{"formula": "HfTi₂Mo₉", "sg": "Immm", "xc": "r²SCAN", "mean bond length at the Hf site for 14-fold coordination [Å]": 2.955}
{"formula": "BaMgCu2", "sg": "P63/mmc", "case": "(11-20) surface, 9.0 Å film", "xc": "HSE12", "work function φ [eV]": 2.80}
{"formula": "Ag₂GeS₂Te", "sg": "Imm2", "case": "(010)-oriented surface, 11.9 Å thin film", "xc": "PBEsol+D3(BJ)", "EA [eV]": 4.81}
{"formula": "Ti5Si3", "sg": "P63/mcm", "case": "Na substituting for Si, 1 in 12", "xc": "HSE", "near-Fermi-level density of states (DOS, window half-width ≈ 0.4 eV) [states/eV per atom]": 0.501}
{"formula": "Y₃Ir", "sg": "Pnma", "case": "(010)-oriented surface, 13.8 Å thin film", "xc": "r²SCAN", "surface energy per unit area [J/m²]": 1.02}
{"formula": "LuAlF₆", "sg": "Fm-3m", "xc": "r2SCAN+D4", "remark": "doubtful: it includes the strain energy of another functional's geometry", "formation energy from the elements [eV per atom]": -4.14}
{"formula": "Na₃Bi", "sg": "P-3c1", "case": "(10-10)-oriented surface, 13.5 Å thin film", "xc": "r2SCAN+D4", "IP [eV]": 3.55}
{"formula": "MgZrNi₂Bi₂", "sg": "I-42d", "case": "(110)-oriented surface, 8.7 Å thin film", "xc": "HSE12s", "IP [eV]": 3.98}